Simulation summary

ωB97M-V/SMD//B3LYP-D4 gives the aqueous cleavage of the Si-C bond of SiF-CH2 at a corner of the cage Si4(CH2)6, whose other corners bear H (a cluster model of SiC) by water (3 further explicit waters, in pure water, associative path) (remark: this method missed its lab check) an electronic energy of the product complex relative to the separated reactants of -101.8 kJ/mol.

ωB97M-V/SMD//B3LYP-D4 predicts that the aqueous reaction Ti(OH)<sub>3</sub>-OSi(OH)<sub>3</sub> + F⁻ (Ti–O cleavage, Ti silicate cluster model) (3 further explicit waters, etchant at 1 mol/L, a path on which the metal first binds the new group) (remark: this method missed its lab check; includes the metal's uptake of water; the metal may hold too few waters; forms with a further bridge, which can be much lower, were left out) has an electronic energy of the product complex relative to the separated reactants of -90.4 kJ/mol.

ωB97M-V/SMD//B3LYP-D4 gives the aqueous cleavage of the Si-N bond of Si(NHSiH3)2(OH)-NHSiH3 (a cluster model of silicon nitride) by HF with HCl (3 further explicit waters, etchant at 1 mol/L, its parts already together, associative path) (remark: this method missed its lab check) an electronic energy of the product complex relative to the separated reactants of -141.8 kJ/mol.

ωB97M-V/SMD//B3LYP-D4 predicts that H<sub>3</sub>PO<sub>4</sub>-mediated Si–O bond cleavage of Si(OH)<sub>2</sub>F-OH in water (3 further explicit waters, etchant at 1 mol/L, associative path) (remark: this method missed its lab check) has an electronic energy of the product complex relative to the separated reactants of -48.7 kJ/mol.

ωB97M-V/SMD//B3LYP-D4 predicts that aqueous-phase scission of the silicon–oxygen bond in Si(OSiH<sub>3</sub>)<sub>2</sub>F-OSiH<sub>3</sub> (a molecular model for SiO<sub>2</sub>) by H<sub>3</sub>PO<sub>4</sub> (3 further explicit waters, etchant at 1 mol/L, associative path) (remark: this method missed its lab check) has an electronic energy of the product complex relative to the separated reactants of -32.5 kJ/mol.

ωB97M-V/SMD//B3LYP-D4 predicts that the aqueous cleavage of the Si-As bond of Si(OH)3-AsH2 (a cluster model of arsenic-doped silicon) by F⁻ (3 further explicit waters, etchant at 1 mol/L, associative path) (remark: this method missed its lab check) has an electronic energy of the product complex relative to the separated reactants of -115.0 kJ/mol.

ωB97M-V/SMD//B3LYP-D4 predicts that the aqueous oxidation of the Si-Sb bond of SiH2(OH)-SbH2 (a cluster model of antimony-doped silicon) by H2O2 (3 further explicit waters, etchant at 1 mol/L, multistep oxidation) (remark: this method missed its lab check) has an electronic energy of the product complex relative to the separated reactants of -466.7 kJ/mol.

ωB97M-V/SMD//B3LYP-D4 gives the aqueous cleavage of the Si-N bond of Si(NH2)2F-NHSiH3 (a cluster model of silicon nitride) by HO2⁻ (keeping its O-O bond) (3 further explicit waters, etchant at 1 mol/L, associative path) (remark: this method missed its lab check) an electronic energy of the product complex relative to the separated reactants of -104.8 kJ/mol.